ScHfAg, film, in (001) orientation,, about 12 Å thick ({001} on the underlying tetragonal axes) by DFT-HSE06 -> calculated VBM–CBM gap 0.00 eV
RhPt2Zn [R-3m], (10-10) surface, 7.9 Å film by HISS -> calculated VBM–CBM gap 0.00 eV
Mg2Hg4S2Te3Se [P1] by DFT-PBEsol -> volume per atom 29.5 Å^3/atom
Ag2AlF5 [Immm, orthorhombic] by DFT-r2SCAN (remark: doubtful) -> hole eff. mass (directional harmonic avg.) 4.783 m_e